First-principles data

compound; case; functional; remark; ¹¹⁵In nuclear quadrupole coupling constant (C_Q) [MHz]; EFG tensor asymmetry
amorphous InGaZnO₄ generated with a cooling rate of 3 K/ps; "In atom (bonded to 6 O; 2.71 Å from the defect) at interstitial H (charge -1; as a hydroxyl; nearest metals Ga at 2.4 Å, Zn at 2.5 Å, Zn at 2.6 Å, In at 2.7 Å and In at 2.8 Å)"; r2SCAN; "such values missed their lab check, which had only other elements; a learned potential made the glass; metals trap two of the electrons, and in HSE06 such forms are almost never as stable as charge +1; includes a lasting rearrangement of the glass"; 108; 0.20